[DFT-LDA] (010) Al3InN4 surface [Cm], film 6.4 angstroms in thickness (remark: doubtful: it includes the strain energy of another functional's geometry): surface energy = 2.03 J m-2
[GGA-PBEsol] (11-20) GeHgSb2 surface [R3m], film 4.5 angstroms in thickness: surface energy = 0.29 J m-2
[PBE+D3] (110) O2Si surface [I-4], film 12.5 angstroms in thickness (remark: doubtful: it includes the strain energy of another functional's geometry): surface energy = 1.71 J m-2; vs observed: O2Si (phase not stated): mean surface energy = 0.287 J/m²
[PET-OMat-S (machine-learned potential)] Ru2RhCo2 [R3m], (11-20) surface, 5.2 Å film: surface energy = 2.47 J m-2
[r²SCAN] (001) GaNbO4 surface [C2/m], film 12.6 angstroms in thickness (remark: doubtful: it includes the strain energy of another functional's geometry): surface energy = 0.70 J m-2
[GGA-PBEsol] (110) face-centered cubic Pd surface, film 7.0 angstroms in thickness (remark: doubtful: it includes the strain energy of another functional's geometry): surface energy = 1.95 J m-2; vs observed: Pd (fcc, Fm-3m): mean surface energy = 2.1 J/m²
[MACE-MPA-0 (machine-learned potential)] (110) FeRu surface [Pm-3m], film 4.2 angstroms in thickness: surface energy = 2.04 J m-2
[optB88-vdW] (111) La3Mg surface [Pm-3m], film 5.8 angstroms in thickness (remark: doubtful: it includes the strain energy of another functional's geometry): surface energy = 0.96 J m-2
[PBE+D3] (001) O4SiSn surface [P-421m], film 11.9 angstroms in thickness (remark: doubtful: it includes the strain energy of another functional's geometry): surface energy = 2.49 J m-2
[GGA-PBE] LaYO3 [P-3m1], (11-20) surface, 3.8 Å film (remark: doubtful: it includes the strain energy of another functional's geometry): surface energy = 0.93 J m-2
[GGA-PBE] (001) CrB-type BV surface, film 5.9 angstroms in thickness: surface energy = 3.86 J m-2
[r²SCAN] (11-20) AuCu2In2Ni surface [P3m1], film 8.8 angstroms in thickness (remark: doubtful: it includes the strain energy of another functional's geometry): surface energy = 0.84 J m-2
[GGA-PBEsol] (100) Ge2Si2TiZr surface [C2], film 8.7 angstroms in thickness: surface energy = 1.66 J m-2
[GGA-PBEsol] (0001) ilmenite-type LiNbO3 surface, film 4.7 angstroms in thickness: surface energy = 0.29 J m-2
[GGA-PBE] (010) α-PbO2-type GeO2 surface, film 10.8 angstroms in thickness: surface energy = 1.22 J m-2
[GGA-PBEsol] (001) pyrite P2Pt surface, film 11.4 angstroms in thickness: surface energy = 1.69 J m-2
[PET-OMAD-S (machine-learned potential)] La4N2S3 [Pnnm], (100) surface, 10.2 Å film: surface energy = 0.63 J m-2
[PET-OMAD-S (machine-learned potential)] (11-20) AlAsBiGa surface [R3m], film 8.6 angstroms in thickness: surface energy = 0.39 J m-2
[PET-OMat-S (machine-learned potential)] (110) CoFeReTi surface [P4mm], film 6.2 angstroms in thickness: surface energy = 2.36 J m-2
[r2SCAN+rVV10] (100) AuCd-type IrMo surface, film 13.4 angstroms in thickness (remark: doubtful: it includes the strain energy of another functional's geometry): surface energy = 3.00 J m-2
[GGA-PBEsol] (11-20) Co2NiSi4Ti2 surface [P3m1], film 5.6 angstroms in thickness: surface energy = 1.95 J m-2
[BLYP] Cu2NiSn [Cmcm], (001) surface, 4.3 Å film (remark: doubtful: it includes the strain energy of another functional's geometry): surface energy = 0.62 J m-2
[MACE-MPA-0 (machine-learned potential)] NaMgF3 [Pnma], (001) surface, 8.0 Å film: surface energy = 0.69 J m-2
[GGA-PBEsol] (11-20) IrRu surface [R-3m], film 8.1 angstroms in thickness: surface energy = 3.43 J m-2
[GGA-PBEsol] (10-11) IrPd surface [R-3m], film 4.7 angstroms in thickness: surface energy = 2.35 J m-2
[PBE+D3(BJ)] (100) Cl4K2Mg surface [I4/mmm], film 7.4 angstroms in thickness (remark: doubtful: it includes the strain energy of another functional's geometry): surface energy = 0.32 J m-2
[PBE+rVV10L] (11-20) β-B2Mo surface [R-3m], film 9.1 angstroms in thickness (remark: doubtful: it includes the strain energy of another functional's geometry): surface energy = 3.41 J m-2
[GGA-PBEsol] (11-20) Cd3S3Se2Zn2 surface [R3m], film 6.1 angstroms in thickness: surface energy = 0.44 J m-2
[PET-OMAD-S+D3(BJ) (machine-learned potential)] (100) Al4GaP5 surface [Imm2], film 3.9 angstroms in thickness: surface energy = 1.08 J m-2
[GGA-PBE] (010) Al3AsPSb surface [Cm], film 8.2 angstroms in thickness (remark: doubtful: it includes the strain energy of another functional's geometry): surface energy = 0.68 J m-2
[PBE+D3] (11-20) Cd5STe4 surface [R3m], film 9.0 angstroms in thickness (remark: doubtful: it includes the strain energy of another functional's geometry): surface energy = 0.37 J m-2
[AM05] (10-10) wurtzite AlP surface, film 16.8 angstroms in thickness (remark: doubtful: it includes the strain energy of another functional's geometry): surface energy = 0.79 J m-2